First-principles data

- InGaZnO₄ quenched into the amorphous state at 3 K ps⁻¹, O atom (bonded to 1 In and 3 Zn; 3.40 Å from the defect) at interstitial H (charge +1; as a hydroxyl; nearest metals Ga at 2.3 Å, Ga at 2.7 Å, In at 2.8 Å, Zn at 2.9 Å and In at 3.0 Å): HSE06 on r2SCAN geometries (remark: such values missed their lab check; a learned potential made the glass; includes a lasting rearrangement of the glass) quadrupole coupling C_Q of ¹⁷O -2.18 MHz